| formula | system | method | remark | result |
|---|---|---|---|---|
| interstitial B at the (114)[1-10] symmetric tilt grain boundary in C11b WSi2 | most stable interstitial site, one solute atom per 0.82 nm² | DFT (r2SCAN) | not checked against measurements | segregation energy from an interstitial site in bulk WSi2 (negative if bound) -1.85 eV |
| interstitial B at the tetragonal WSi2(110)/N-terminated TiN(111) interface | 0.71 nm² of interface per solute atom, surface cell ratio 4:9, relative rotation 0.2°, residual TiN strain 1.2% / 0.4% | RPBE | not checked against measurements; an idealized interface, with no sites tried inside the TiN | segregation energy from an interstitial site in bulk WSi2 (negative if bound) (most stable site) -2.48 eV |